Calculations on a Cu-for-Ni substitution (Cu_Ni) (site 2 of 3) in monoclinic Ti₃Ni₃Al₂ in Pm, #6 (16.7% Cu doping) with PBEsol yield an average DOS within approximately ±0.4 eV of the Fermi level of 0.927 states/eV per atom.
With LAK, we obtain for orthorhombic AgCuS in Cmcm, #63 (remark: doubtful: it includes the strain energy of another functional's geometry) an enthalpy of formation of -0.27 eV atom⁻¹.